We ran r²SCAN on HSE06 geometries on Pd on Al's site in wurtzite AlN (P63mc) (charge 0, spin 3/2, about C3v symmetry, nucleus: N with 3 Al at 1.86 to 1.88 Å and 1 Pd at 2.08 Å, 2.08 Å from the atom with the most spin, mean of 4 alike) (remark: in a test radical the isotropic part was over 25% off the all-electron value) and found that its isotropic ¹⁴N hyperfine coupling a is 10.6 MHz and its axial ¹⁴N hyperfine coupling b (A∥ = a + 2b) is 4.07 MHz.

When Mg on Ga's site next to Mn on Ga's site in wurtzite GaN (P63mc) (charge +1, spin 1, about Cs symmetry, nucleus: N with 1 Mn at 1.76 Å, 2 Ga at 2.02 Å and 1 Mg at 2.14 Å, 1.76 Å from the atom with the most spin) is calculated with HSE06, the isotropic ¹⁴N hyperfine coupling a is -3.19 MHz, the axial ¹⁴N hyperfine coupling b (A∥ = a + 2b) is -2.54 MHz, the net spin on the atom (in its Voronoi cell) is -0.054 electrons, the net s spin on the atom (in its PAW sphere) is -0.004 electrons and the net p spin on the atom (in its PAW sphere) is -0.052 electrons.